Computed values

## MnHfAs [Pnma]
r²SCAN results
electron occupation of the 5d subshell per hafnium atom: 3.3
mean energy of the filled hafnium 5d states measured from the Fermi level: -2.98 eV
electron occupation of the 3d subshell per manganese atom: 5.8
mean energy of the filled manganese 3d states measured from the Fermi level: -2.39 eV
electron occupation of the 4s subshell per arsenic atom: 1.5
mean energy of the filled arsenic 4s states measured from the Fermi level: -12.77 eV

## GaPd6La2 [R-3m]
r²SCAN results
electron occupation of the 4s subshell per gallium atom: 1.1
mean energy of the filled gallium 4s states measured from the Fermi level: -7.34 eV
electron occupation of the 4p subshell per gallium atom: 2.2
mean energy of the filled gallium 4p states measured from the Fermi level: -3.08 eV

## MnMgAs2O7 [P21/c]
r2SCAN+U results
electron occupation of the 3d subshell per manganese atom: 5.1
normalized first moment of the occupied Mn 3d projected density of states about the VBM: -2.17 eV
electron occupation of the 4s subshell per arsenic atom: 0.5
normalized first moment of the occupied As 4s projected density of states about the VBM: -9.95 eV
electron occupation of the 4p subshell per arsenic atom: 1.2
normalized first moment of the occupied As 4p projected density of states about the VBM: -6.15 eV

## V2Te2O7F2 [P-1]
r2SCAN+U+rVV10 results
electron occupation of the 2p subshell per oxygen atom: 4.8
normalized first moment of the occupied O 2p projected density of states about the VBM: -3.75 eV
electron occupation of the 2p subshell per fluorine atom: 5.6
normalized first moment of the occupied F 2p projected density of states about the VBM: -4.91 eV

## SnAuCu2 [Ama2]
r²SCAN results
electron occupation of the 3d subshell per copper atom: 9.8
mean energy of the filled copper 3d states measured from the Fermi level: -3.00 eV
electron occupation of the 5d subshell per gold atom: 9.7
mean energy of the filled gold 5d states measured from the Fermi level: -5.33 eV
electron occupation of the 5s subshell per tin atom: 1.6
mean energy of the filled tin 5s states measured from the Fermi level: -7.79 eV

## Ag3SbO4 [P4122]
r²SCAN results
electron occupation of the 4d subshell per silver atom: 9.8
normalized first moment of the occupied Ag 4d projected density of states about the VBM: -2.42 eV
electron occupation of the 5s subshell per antimony atom: 0.7
normalized first moment of the occupied Sb 5s projected density of states about the VBM: -8.94 eV
electron occupation of the 5p subshell per antimony atom: 1.1
normalized first moment of the occupied Sb 5p projected density of states about the VBM: -5.64 eV

## Ga4CoFeSc2 [Pm]
r²SCAN results
electron occupation of the 3d subshell per scandium atom: 1.9
mean energy of the filled scandium 3d states measured from the Fermi level: -1.86 eV
electron occupation of the 3d subshell per iron atom: 6.7
mean energy of the filled iron 3d states measured from the Fermi level: -2.42 eV
electron occupation of the 3d subshell per cobalt atom: 7.9
mean energy of the filled cobalt 3d states measured from the Fermi level: -1.80 eV

## ZrTl2Br5F [I4mm]
r2SCAN+rVV10 results
electron occupation of the 4p subshell per bromine atom: 5.3
normalized first moment of the occupied Br 4p projected density of states about the VBM: -1.69 eV
electron occupation of the 2p subshell per fluorine atom: 5.5
normalized first moment of the occupied F 2p projected density of states about the VBM: -4.31 eV

## Mo2VNb2 [R-3m]
r²SCAN results
electron occupation of the 4d subshell per niobium atom: 4.3
mean energy of the filled niobium 4d states measured from the Fermi level: -2.08 eV
electron occupation of the 3d subshell per vanadium atom: 3.8
mean energy of the filled vanadium 3d states measured from the Fermi level: -1.53 eV
electron occupation of the 4d subshell per molybdenum atom: 5.3
mean energy of the filled molybdenum 4d states measured from the Fermi level: -2.07 eV

## RhLiRb2F6 [Fm-3m]
r²SCAN results
electron occupation of the 4p subshell per rubidium atom: 6.0
normalized first moment of the occupied Rb 4p projected density of states about the VBM: -8.78 eV
electron occupation of the 4d subshell per rhodium atom: 7.1
normalized first moment of the occupied Rh 4d projected density of states about the VBM: -1.83 eV
electron occupation of the 2p subshell per fluorine atom: 5.7
normalized first moment of the occupied F 2p projected density of states about the VBM: -3.86 eV

## ScY3La3Se8 [R-3m]
r2SCAN+rVV10 results
electron occupation of the 5d subshell per lanthanum atom: 2.1
electron occupation of the 4f subshell per lanthanum atom: 0.2
mean energy of the filled lanthanum 4f states measured from the Fermi level: -2.57 eV
electron occupation of the 4d subshell per yttrium atom: 2.0
electron occupation of the 3d subshell per scandium atom: 1.7
mean energy of the filled scandium 3d states measured from the Fermi level: -3.41 eV

## Bi4In4Sr3 [Immm]
r2SCAN+rVV10 results
electron occupation of the 5s subshell per indium atom: 1.4
mean energy of the filled indium 5s states measured from the Fermi level: -4.98 eV
electron occupation of the 5p subshell per indium atom: 1.9
electron occupation of the 6s subshell per bismuth atom: 1.8
mean energy of the filled bismuth 6s states measured from the Fermi level: -10.85 eV
electron occupation of the 6p subshell per bismuth atom: 3.9

## Ga2Y7Te2 [Imm2]
r²SCAN results
electron occupation of the 4d subshell per yttrium atom: 2.1
mean energy of the filled yttrium 4d states measured from the Fermi level: -1.77 eV
electron occupation of the 4s subshell per gallium atom: 1.2
mean energy of the filled gallium 4s states measured from the Fermi level: -6.29 eV
electron occupation of the 4p subshell per gallium atom: 2.6
mean energy of the filled gallium 4p states measured from the Fermi level: -1.61 eV

## Ga2CuY [Cmcm]
r²SCAN results
electron occupation of the 4d subshell per yttrium atom: 2.2
mean energy of the filled yttrium 4d states measured from the Fermi level: -2.66 eV
electron occupation of the 3d subshell per copper atom: 9.7
mean energy of the filled copper 3d states measured from the Fermi level: -3.60 eV
electron occupation of the 4s subshell per gallium atom: 1.1
mean energy of the filled gallium 4s states measured from the Fermi level: -6.86 eV

## SnHg2Cs2Br4 [I4/mmm]
r2SCAN+rVV10 results
electron occupation of the 5p subshell per cesium atom: 6.0
mean energy of the filled cesium 5p states measured from the Fermi level: -8.91 eV
electron occupation of the 5d subshell per mercury atom: 10
mean energy of the filled mercury 5d states measured from the Fermi level: -6.81 eV
electron occupation of the 5s subshell per tin atom: 1.9
mean energy of the filled tin 5s states measured from the Fermi level: -6.46 eV

## Sn2AuBa [Cmcm]
r²SCAN results
electron occupation of the 5p subshell per barium atom: 6.0
mean energy of the filled barium 5p states measured from the Fermi level: -13.88 eV
electron occupation of the 5d subshell per gold atom: 9.6
mean energy of the filled gold 5d states measured from the Fermi level: -5.03 eV
electron occupation of the 5s subshell per tin atom: 1.6
mean energy of the filled tin 5s states measured from the Fermi level: -7.30 eV

## PuRa2N3 [Cmcm]
r²SCAN results
electron occupation of the 6d subshell per plutonium atom: 2.2
normalized first moment of the occupied Pu 6d projected density of states about the VBM: -2.96 eV
electron occupation of the 5f subshell per plutonium atom: 5.2
normalized first moment of the occupied Pu 5f projected density of states about the VBM: -1.59 eV
electron occupation of the 2p subshell per nitrogen atom: 4.0
normalized first moment of the occupied N 2p projected density of states about the VBM: -2.48 eV

## Sm2O2Te [I4/mmm]
r²SCAN results
electron occupation of the 5p subshell per tellurium atom: 4.8
normalized first moment of the occupied Te 5p projected density of states about the VBM: -1.78 eV

## Pd3Ir2Ti4 [C2/m]
r²SCAN results
electron occupation of the 3d subshell per titanium atom: 2.8
mean energy of the filled titanium 3d states measured from the Fermi level: -2.44 eV
electron occupation of the 5d subshell per iridium atom: 8.0
mean energy of the filled iridium 5d states measured from the Fermi level: -3.36 eV
electron occupation of the 4d subshell per palladium atom: 9.2
mean energy of the filled palladium 4d states measured from the Fermi level: -3.75 eV

## ZnMnCr2N [Amm2]
r²SCAN results
electron occupation of the 3d subshell per chromium atom: 5.0
mean energy of the filled chromium 3d states measured from the Fermi level: -2.54 eV
electron occupation of the 3d subshell per manganese atom: 5.5
mean energy of the filled manganese 3d states measured from the Fermi level: -3.29 eV
electron occupation of the 3d subshell per zinc atom: 9.9
mean energy of the filled zinc 3d states measured from the Fermi level: -7.58 eV

## SrRu2Ge2 [Fddd]
r²SCAN results
electron occupation of the 4d subshell per ruthenium atom: 7.6
mean energy of the filled ruthenium 4d states measured from the Fermi level: -2.08 eV
electron occupation of the 4s subshell per germanium atom: 1.4
mean energy of the filled germanium 4s states measured from the Fermi level: -8.85 eV
electron occupation of the 4p subshell per germanium atom: 2.8
mean energy of the filled germanium 4p states measured from the Fermi level: -3.06 eV

## LaSeO4F [C2/m]
r²SCAN results
electron occupation of the 2p subshell per oxygen atom: 4.8
normalized first moment of the occupied O 2p projected density of states about the VBM: -1.89 eV
electron occupation of the 2p subshell per fluorine atom: 5.5
normalized first moment of the occupied F 2p projected density of states about the VBM: -1.79 eV

## Ir4MgLa2As3 [P-4m2]
r²SCAN results
electron occupation of the 5d subshell per lanthanum atom: 2.2
mean energy of the filled lanthanum 5d states measured from the Fermi level: -3.12 eV
electron occupation of the 4f subshell per lanthanum atom: 0.2
mean energy of the filled lanthanum 4f states measured from the Fermi level: -2.07 eV
electron occupation of the 5d subshell per iridium atom: 8.0
mean energy of the filled iridium 5d states measured from the Fermi level: -3.06 eV

## Ti2Ni12P7 [P-6]
r²SCAN results
electron occupation of the 3d subshell per titanium atom: 3.0
mean energy of the filled titanium 3d states measured from the Fermi level: -2.21 eV
electron occupation of the 3d subshell per nickel atom: 8.8
mean energy of the filled nickel 3d states measured from the Fermi level: -2.66 eV
electron occupation of the 3p subshell per phosphorus atom: 3.9
mean energy of the filled phosphorus 3p states measured from the Fermi level: -5.77 eV